| Formula | Symmetry | System | Functional | Remark | Result | expt. |
|---|---|---|---|---|---|---|
| calcium iridate | P6_322 | substitutional gallium impurity at the iridium site (Ga_Ir), 1 of 6 replaced | HSE06 | - | near-Fermi-level density of states (DOS, window half-width ≈ 0.4 eV) 0.263 states/eV per atom | - |
| Cu1 Ni4 | I4/m | (1 1 0) surface plane, thickness t = 11.7 Å | vdW-DF-cx | - | work function Φ 4.18 eV | - |
| ordered PbZr0.5Ti0.5O3 | P4mm | neutral lithium in an interstitial position (Li_i), 30 atoms/cell | r2SCAN | - | largest atomic shift in the host crystal 0.529 Å | - |
| Pd5Au2Cu | Pbam | Ni substituting for Pd (site 3 of 3), 1 in 20 | r2SCAN+rVV10 | - | substitutional energy 0.28 eV | - |
| Au1 Cs2 O4 Pd1 | Amm2 | (0 1 0) surface plane, thickness t = 5.2 Å | BLYP | doubtful: it includes the strain energy of another functional's geometry | specific surface energy 0.12 J m-2 | - |
| AuInTe2 | P21 | Sb substituting for Te (4-fold site), 1 in 16 | PBEsol | - | a-axis length 6.539 Å; lattice parameter b 4.460 Å; lattice constant c 7.768 Å; mean dopant-site bond length (CN = 4) 2.804 Å; change in average atomic volume -0.704 % | - |
| Be2 Se5 Zn3 | R3m | (11-20) surface plane, thickness t = 3.8 Å | sX-LDA | - | electron affinity (EA) 3.20 eV | - |
| Au1 Cu6 Mn1 | P-6m2 | neutral manganese-on-copper antisite defect (Mn_Cu) (site 1 of 2), supercell size: 24 atoms, reference: pure elements | HSE06 | not the ground state; doubtful: it includes the strain energy of another functional's geometry | formation energy 0.21 eV | - |
| LaZn2As2 | - | (10-11) film, about 10 Å thick (on the ordered crystal's own axes) | HSEsol+SOC | - | near-Fermi-level density of states (DOS, window half-width ≈ 0.2 eV) 0.313 states/eV per atom | - |
| YSc2AlC | P4/mmm | Zr substituting for Y, 1 in 8 | HSE06 | doubtful: the average over energy may be far from the value at the Fermi level itself, and can even change the other way | near-Fermi-level density of states (DOS, window half-width ≈ 0.4 eV) 0.184 states/eV per atom | - |
| Ac1 Cs1 S1 Se1 | R3m | (11-20) surface plane, thickness t = 4.5 Å | TASK | - | E_vac − E_VBM 4.60 eV | - |
| La4PdAg3 | P4/mmm | - | PBEsol | - | min. optical phonon freq. at Γ (imag. as negative) 27.62 1/cm | - |
| Pt1 Si2 | Pnnm | (1 0 0) surface plane, thickness t = 11.3 Å | TM | doubtful: it includes the strain energy of another functional's geometry | specific surface energy 2.26 J m-2 | - |
| Ba5 Bi3 O1 | Fmmm | neutral missing oxygen atom (v_O), 36 atoms/cell | PBEsol | - | near-Fermi-level density of states (DOS, window half-width ≈ 0.4 eV) 0.255 states/eV per atom | - |
| Se5 Ta1 Te1 Zr2 | P1 | neutral tantalum self-interstitial (Ta_i), 36 atoms/cell | r2SCAN+D3(BJ) | - | near-Fermi-level density of states (DOS, window half-width ≈ 0.4 eV) 0.410 states/eV per atom | - |
| Ag1 Cs3 O1 | P6_3/mmc | - | HSE06 | - | bulk modulus B_0 6 GPa | - |
| Br6 Ge2 Pb1 | R-3m | neutral germanium-on-lead antisite defect (Ge_Pb), 36 atoms/cell | r2SCAN+rVV10 | doubtful: the cells may differ in a second way, such as a distortion that only some of them made, so their differences needn't come from the stated change | largest atomic shift in the host crystal 0.234 Å | - |
| Co7 V1 | P-6m2 | neutral vanadium-on-cobalt antisite defect (site 2 of 3), in the vanadium-rich limit, using a cell of 24 atoms | PBEsol | doubtful | formation energy -0.11 eV | - |
| CsKSb₃ | #69 | rubidium replacing potassium, substituted fraction x = 1/6 | r2SCAN | - | computed energy of the lowest unoccupied state relative to the highest occupied state 0.189 eV | - |
| Pd1 Zn2 Zr2 | P4/mbm | - | MACE-MPA-0 (machine-learned potential) | doubtful: it relaxed to a cell whose proportions differ from the given one's by over 8% | volume per atom 18.2 Å3/atom | - |
| As2 Cs5 Cu1 | R-3m | (10-10) surface plane, thickness t = 5.3 Å | r2SCAN+D3(BJ)-ATM | doubtful: it includes the strain energy of another functional's geometry | specific surface energy 0.28 J m-2 | - |
| ordered ZnSe0.5Te0.5 | R3m | neutral tellurium-on-zinc antisite defect (Te_Zn) (next to 3 Se and 1 Te), 28 atoms/cell | DD-RSH-CAM | - | computed width of the largest electronic gap close to E_F 1.664 eV; computed energy of the lowest unoccupied state relative to the highest occupied state 1.664 eV | undoped ZnSe0.5Te0.5 (alloy, F-43m): band gap 2.3 eV |
| Cu1 F6 Sn1 | P-1 | - | PBEsol | doubtful: the gap is so narrow that the bands may be crossed or inverted | computed E_gap 0.06 eV | - |
| Au2 Ba1 Mg1 Zn2 | P-3m1 | (10-10) surface plane, thickness t = 7.8 Å | optB88-vdW | - | near-Fermi-level density of states (DOS, window half-width ≈ 0.2 eV) 0.431 states/eV per atom | - |